Computed values

Calculations on rhombohedral Sr15SiO16 (R3m) with r2SCAN yield a shear modulus of 43 GPa and a Young's modulus of 110 GPa.
With r2SCAN, we obtain for tetragonal TlInSe2 (I4/mcm) a shear modulus of 14 GPa and a Young's modulus of 36 GPa.
With r2SCAN, we obtain for tetragonal Ga2MoO6 (P4_2/mnm) a shear modulus of 104 GPa and a Young's modulus of 269 GPa.
Calculations on Sm2Ge2O7 (P41212) with r2SCAN yield a shear modulus of 51 GPa and a Young's modulus of 137 GPa.
Calculations on tetragonal PtZn3 (I4/mmm) with r2SCAN yield a shear modulus of 48 GPa and a Young's modulus of 130 GPa.
With PBEsol, we obtain for rhombohedral TiNbN2 (R-3m) a shear modulus of 174 GPa and a Young's modulus of 443 GPa.
Calculations on MnGaAl3 (Imma) with r2SCAN yield a shear modulus of 50 GPa and a Young's modulus of 126 GPa.
Calculations on orthorhombic CaRh3Si2 (Imma) with r2SCAN yield a shear modulus of 89 GPa and a Young's modulus of 226 GPa.
With r²SCAN+rVV10, we obtain for L12-ordered Cu3Ag a shear modulus of 50 GPa and a Young's modulus of 136 GPa.
With PBEsol, we obtain for Ca4Cu2Te3 (P-3m1) a shear modulus of 25 GPa and a Young's modulus of 64 GPa.
With r2SCAN, we obtain for orthorhombic Ca6ZrO8 (Fmmm) a shear modulus of 73 GPa and a Young's modulus of 181 GPa.
Calculations on cubic CdIr2Se4 (Fd-3m) with r²SCAN+rVV10 yield a shear modulus of 36 GPa and a Young's modulus of 97 GPa.
Calculations on cubic Cd6SnSe8 (F-43m) with r²SCAN+rVV10 yield a shear modulus of 13 GPa and a Young's modulus of 36 GPa.
Calculations on tetragonal Sr2MgSe2F2 (I4/mmm) with r2SCAN yield a shear modulus of 36 GPa and a Young's modulus of 88 GPa.
With r2SCAN, we obtain for tetragonal VNi4Cu2Pb (I-4m2) a shear modulus of 33 GPa and a Young's modulus of 89 GPa.
With r2SCAN, we obtain for Ag3V4S8 (Cm) a shear modulus of 29 GPa and a Young's modulus of 77 GPa.
Calculations on monoclinic W3Re2O16 (C2) with r²SCAN+U+rVV10 yield a shear modulus of 23 GPa and a Young's modulus of 56 GPa.
With r²SCAN+rVV10, we obtain for monoclinic KBa3SbTe2 (Cc) a shear modulus of 17 GPa and a Young's modulus of 42 GPa.
With r2SCAN, we obtain for orthorhombic Ta2NiPt3 (Pmmm) a shear modulus of 88 GPa and a Young's modulus of 237 GPa.
With r2SCAN, we obtain for tetragonal Na2BaLa2Ti4O13 (I4/mmm) a shear modulus of 71 GPa and a Young's modulus of 182 GPa.
With r²SCAN+rVV10, we obtain for NaBa2La4Ni2Zn16Si2 (I4/mmm) a shear modulus of 21 GPa and a Young's modulus of 54 GPa.
Calculations on tetragonal NaLiMgGeSe4 (I-4) with r²SCAN+rVV10 yield a shear modulus of 10 GPa and a Young's modulus of 28 GPa.
With r²SCAN+rVV10, we obtain for trigonal Li19Ga8C48 (P-3m1) a shear modulus of 85 GPa and a Young's modulus of 206 GPa.
Calculations on rhombohedral Ca3TeO6 (tricalcium tellurate) (R3) with r2SCAN yield a shear modulus of 60 GPa and a Young's modulus of 152 GPa.
Calculations on trigonal Zr2AsO2 (P-3m1) with r2SCAN yield a shear modulus of 53 GPa and a Young's modulus of 144 GPa.
With r2SCAN, we obtain for orthorhombic AgAu2 (Immm) a shear modulus of 27 GPa and a Young's modulus of 76 GPa.
With r2SCAN, we obtain for K3V(O2)4 (I-42m) a shear modulus of 20 GPa and a Young's modulus of 51 GPa.
Calculations on hexagonal YHf3N4 (P6_3/mmc) with r2SCAN yield a shear modulus of 163 GPa and a Young's modulus of 400 GPa.
Calculations on cubic PtSi2 (Fm-3m) with PBEsol yield a shear modulus of 21 GPa and a Young's modulus of 59 GPa.
With r2SCAN, we obtain for trigonal Pd2Ga2Al (P-3m1) a shear modulus of 52 GPa and a Young's modulus of 138 GPa.
With r2SCAN, we obtain for tetragonal Pd5AlI2 (I4/mmm) a shear modulus of 19 GPa and a Young's modulus of 46 GPa.
Calculations on rhombohedral NaTlSr3O4 (R-3m) with r²SCAN+rVV10 yield a shear modulus of 36 GPa and a Young's modulus of 91 GPa.